First-principles data

[r²SCAN+rVV10] titanium cluster (n = 5) on a bare TiN(100) substrate, lowest form found, unreacted with the surface (remark: this method missed its lab check): per-atom dissociation energy of the supported cluster into isolated adatoms = 1.25 eV, E_(N−1) + E1 − EN (adsorbed clusters and isolated adatom) = 1.31 eV, E_form per atom (vs. bulk metal) = 0.92 eV, cohesive energy per atom of the adsorbed cluster, including its bonding to the surface, vs. free atoms (positive = bound) = 3.96 eV, splitting energy into 3-atom + 2-atom adsorbed clusters = 2.30 eV
[rev-vdW-DF2] 2-atom aluminum cluster on the bare (0001) face of β-Si3N4, lowest form found, unreacted with the surface (remark: the same calculation in r2SCAN+rVV10 missed its lab check; the surface is metastable, as it has a lower form): per-atom dissociation energy of the supported cluster into isolated adatoms = -0.34 eV, E_(N−1) + E1 − EN (adsorbed clusters and isolated adatom) = -0.68 eV, E_form per atom (vs. bulk metal) = -0.80 eV, cohesive energy per atom of the adsorbed cluster, including its bonding to the surface, vs. free atoms (positive = bound) = 4.15 eV
[r²SCAN+rVV10] a 3-atom Ir cluster on α-cristobalite SiO2(101) with 2.4 OSiMe3 and 2.4 OH per nm², lowest form found, unreacted with the surface (remark: this method missed its lab check; may include a change of the surface itself; an atom lies within the surface; rests on an intact structure that is metastable against reacting with the surface): per-atom dissociation energy of the supported cluster into isolated adatoms = 1.80 eV, E_(N−1) + E1 − EN (adsorbed clusters and isolated adatom) = 3.41 eV, E_form per atom (vs. bulk metal) = 3.93 eV, cohesive energy per atom of the adsorbed cluster, including its bonding to the surface, vs. free atoms (positive = bound) = 3.65 eV
[GGA-PBEsol] 5-atom W cluster on the bare, p(2×2)-reconstructed Si(100) surface with buckled dimers, lowest form found, unreacted with the surface (remark: the same calculation in r2SCAN+rVV10 missed its lab check; may include a change of the surface itself; an atom lies within the surface; a larger cell may hold a lower, longer shape; rests on an intact structure that is metastable against reacting with the surface; a cluster changed between flat and heaped in this method; the flat form isn't level): per-atom dissociation energy of the supported cluster into isolated adatoms = 0.74 eV, E_(N−1) + E1 − EN (adsorbed clusters and isolated adatom) = 0.49 eV
[r²SCAN+rVV10] In_4 cluster adsorbed on Cu(100), lowest form found, unreacted with the surface (remark: this method missed its lab check): per-atom dissociation energy of the supported cluster into isolated adatoms = 0.04 eV, E_(N−1) + E1 − EN (adsorbed clusters and isolated adatom) = 0.10 eV, cohesive energy per atom of the adsorbed cluster, including its bonding to the surface, vs. free atoms (positive = bound) = 3.17 eV, splitting energy into 2-atom + 2-atom adsorbed clusters = 0.10 eV
[GGA-PBEsol] Bi_3 on clean α-Al2O3(0001), lowest form found, unreacted with the surface (remark: the same calculation in r2SCAN+rVV10 missed its lab check; the flat form isn't level): per-atom dissociation energy of the supported cluster into isolated adatoms = 1.39 eV, E_(N−1) + E1 − EN (adsorbed clusters and isolated adatom) = 1.97 eV, cohesive energy per atom of the adsorbed cluster, including its bonding to the surface, vs. free atoms (positive = bound) = 2.39 eV
[r²SCAN+rVV10] 5-atom Sn cluster on bare distorted cubic TaN(100), lowest form found, unreacted with the surface (remark: this method missed its lab check; the slab's magnetism may be an artefact; a soft, vacancy-free slab, unlike the real crystal): per-atom dissociation energy of the supported cluster into isolated adatoms = 0.02 eV, E_(N−1) + E1 − EN (adsorbed clusters and isolated adatom) = 0.36 eV, cohesive energy per atom of the adsorbed cluster, including its bonding to the surface, vs. free atoms (positive = bound) = 3.57 eV, splitting energy into 3-atom + 2-atom adsorbed clusters = 0.41 eV